Computed values

trigonal Ta6TiCs2O18 in No. 164 by r2SCAN meta-GGA => mean Bader charge (Cs) 0.92 e, mean Bader charge (Ti) 2.43 e, mean Bader charge (Ta) 3.01 e, mean Bader charge (O) -1.24 e
hexagonal In2SrAs2 in No. 194 by r²SCAN+rVV10 => mean Bader charge (Sr) 1.42 e, mean Bader charge (In) 0.57 e, mean Bader charge (As) -1.29 e
K2Th(AsO4)2 in P21/c by r2SCAN meta-GGA => mean Bader charge (K) 0.88 e, mean Bader charge (Th) 2.89 e, mean Bader charge (As) 2.80 e, mean Bader charge (O) -1.28 e
orthorhombic Sn2Y in No. 63 by r2SCAN meta-GGA => mean Bader charge (Y) 1.55 e, mean Bader charge (Sn) -0.77 e